{"compound": "SnBiSbS4", "system": "2D sheet, two layers, turned 180°, S over S", "method": "DFT (PBE)", "remark": "doubtful", "electron affinity [eV]": 5.14}
{"compound": "Hf2N", "space_group": "P42/mnm", "method": "MACE-MPA-0 (machine-learned potential)", "volume [Å³/atom]": 15.5}
{"compound": "Al3Ga3P2As2Sb2", "space_group": "Pc", "system": "2 + 2 superlattice", "method": "DFT (PBEsol)", "hole mass (harmonic mean over directions) [m_e]": 0.169}
{"compound": "Au2Cu2In3Sn", "space_group": "Pmm2", "method": "DFT (PBEsol)", "density of states within about 0.4 eV of the Fermi level [states/eV per atom]": 0.338}
{"compound": "CdCl2", "system": "2D sheet, two layers, turned 180°, Cl over Cl", "method": "PBE+D3(BJ)", "binding energy of the two layers [J/m²]": 0.121}
{"compound": "ordered ScTa0.5Nb0.5RuFe", "space_group": "Pma2", "system": "2 + 2 superlattice", "method": "DFT (PBEsol)", "theoretical band gap [eV]": 0.00}
{"compound": "ordered Hg0.5Zn0.5S0.5Te0.5", "space_group": "P3m1", "method": "PBE0", "theoretical band gap [eV]": 1.07}
{"compound": "Pd4BiAs2PBr4", "space_group": "P1", "system": "2 + 2 superlattice", "method": "DFT (PBE)", "density [g/cm³]": 6.437, "mean distance to the nearest neighbour [Å]": 2.444, "lattice constant a [Å]": 6.027, "lattice constant b [Å]": 6.964, "lattice constant c [Å]": 13.95, "mean distance from P to its 4 nearest neighbours [Å]": 2.360}